First-principles data

With rev-vdW-DF2, we obtain for the (110) surface of Mg-Pd-In compound Mg3Pd2In in P4/mmm (slab thickness = 8.7 Å) a density of states N(E) averaged over approximately EF ± 0.2 eV of 0.477 states/eV per atom.
With DFT (r2SCAN), we obtain for the (110) surface of Nb4Mo in I4/m (5.1 Å film) a density of states N(E) averaged over approximately EF ± 0.2 eV of 1.198 states/eV per atom.
With HSEsol, we obtain for the Mn-Co-Al compound MnCo3Al4 in P4/mmm a density of states N(E) averaged over approximately EF ± 0.2 eV of 0.205 states/eV per atom, a spin polarization near the Fermi level of -3.77 % and a largest local magnetic moment (spin contribution) of 3.258 μ_B.
With DFT (r2SCAN), we obtain for the (100) surface of titanium tungsten boride Ti2WB2 in P4/mbm (slab thickness = 6.0 Å) a density of states N(E) averaged over approximately EF ± 0.2 eV of 0.639 states/eV per atom.
Calculations on the (10-11) surface of W-Ag compound W6Ag in R-3 (slab thickness = 7.8 Å) with vdW-DF-cx yield a density of states N(E) averaged over approximately EF ± 0.2 eV of 0.864 states/eV per atom.
Calculations on the (001) surface of SrMgAg in Pnma (8.8 Å film) with r2SCAN+D4 (remark: doubtful) yield a density of states N(E) averaged over approximately EF ± 0.2 eV of 0.688 states/eV per atom.
Calculations on the hafnium niobium boride HfNb2B4 in Immm with DFT (r2SCAN) yield a density of states N(E) averaged over approximately EF ± 0.2 eV of 0.147 states/eV per atom.
Calculations on the (001) surface of Li-Au-Sn compound Li2AuSn2 in I41/amd (slab thickness = 4.9 Å) with PBEsol+D3 (remark: doubtful) yield a density of states N(E) averaged over approximately EF ± 0.2 eV of 0.611 states/eV per atom.